Computed values

a P4mm PbZr0.5Ti0.5O3(001) ferroelectric capacitor with SrO-terminated SrNbO3(001) top and bottom electrodes in short circuit (17 cation planes thick, ending in (Zr,Ti)O2, ordered alloy, cubic perovskite SrNbO3 strained to fit the film, abrupt single-domain model, planes counted from the interface that the polarization points away from) was studied in r2SCAN+rVV10 (remark: not checked against measurements), where its average Bader charge of the cations in cation plane 13 equals 2.44 e, its average Bader charge of the cations in cation plane 14 equals 1.38 e, its average Bader charge of the cations in cation plane 15 equals 2.41 e, its average Bader charge of the cations in cation plane 16 equals 1.34 e and its average Bader charge of the cations in cation plane 17 equals 2.36 e.
Co migration by the interstitial mechanism in Hf in P63/mmc was studied in PBEsol on r2SCAN geometries (remark: the same calculation in r2SCAN missed its lab check; a lower path may be missing), where its maximum saddle-point energy along the path, referenced to the guest atom on a substitutional site equals 0.52 eV.
Within PBE0-D3(BJ)//ωB97X-D3(BJ), the gas-phase dissociative electron attachment e⁻ + SiMeI3 → SiI3⁻ + CH3 (remark: not checked against measurements) is found to have a 0 K thermochemical threshold energy of 0.36 eV.
an isolated pair of neutral C and Hg atoms (lowest electronic state found, relative to the separate atoms) was studied in scalar-relativistic PBE0 (remark: not checked against measurements), where its interaction energy ΔE_int at 0.5 Å equals 771.8 eV, its interaction energy ΔE_int at 0.6 Å equals 434.2 eV, its interaction energy ΔE_int at 0.7 Å equals 248.8 eV, its interaction energy ΔE_int at 0.8 Å equals 146.3 eV, its interaction energy ΔE_int at 0.9 Å equals 88.35 eV and its interaction energy ΔE_int at 1 Å equals 54.43 eV.
Within B3LYP-D4/C-PCM, H2SO4-assisted hydrolysis of the Si–O bond in the SiO2 cluster model Si(OSiH3)2F-OSiH3 in aqueous solution (microsolvated by 3 additional H2O, c(preassociated etchant) = 1 mol/L, associative path) (remark: this method missed its lab check) is found to have a Gibbs free energy increase at 25 °C between the two points that define the ωB97M-V barrier of 74.3 kJ mol⁻¹.
Within scalar-relativistic r2SCAN, the Ca–Lu pair (neutral atoms, isolated) (lowest state found, repulsive part of V(R), classical collision of moving Lu with stationary Ca, lab-frame projectile energy) (remark: not checked against measurements) is found to have a nuclear stopping cross-section S_n(E) at E = 537 eV of 689 eV Å², a nuclear stopping cross-section S_n(E) at E = 1610 eV of 1260 eV Å², a nuclear stopping cross-section S_n(E) at E = 5366 eV of 2290 eV Å² and a nuclear stopping cross-section S_n(E) at E = 16097 eV of 3610 eV Å².
An O atom (in a molecule with no bond to the surface; bonded to H and C; donating an H bond to O) of intact adsorbed CF3COOH on α-cristobalite SiO2(101) surface with 4.9 single silanol groups per nm² (surface coverage 0.61 nm⁻²) was studied in HSE06 ΔSCF on r2SCAN+rVV10 geometries (remark: its lab check passed, but had no case like this), where its oxygen 1s ionisation energy referred to the adsorbate-free surface's vacuum level after calibration against a single measured line equals 540.17 eV and its binding energy offset of the oxygen 1s photoemission peak from the substrate's own peak equals 2.21 eV.
Hexafluoroacetylacetone (enol) adsorbed on amorphous HfO2 with 6.7 OH per nm² (1.19 nm² cell, gas at 10 Pa) was studied in transition-state theory on HSE06-D3(BJ)//r2SCAN+rVV10 (remark: not checked against measurements; one patch of a glass that a learned potential made), where its lg θ_eq for molecular adsorption at 250 °C, with no reactions considered equals -4.4.